formula  system  theory  remark  C_Q(¹¹⁵In) [MHz]
glassy InGaZnO₄  In atom (bonded to 6 O; to 5 O without the defect; 2.71 Å from the defect) at interstitial H (charge +1; as a hydroxyl; nearest metals Zn at 2.4 Å, Zn at 2.5 Å, Zn at 2.6 Å, In at 2.7 Å and Zn at 2.9 Å)  HSE06 on r2SCAN geometries  such values missed their lab check, which had only other elements; a learned potential made the glass; includes a lasting rearrangement of the glass  200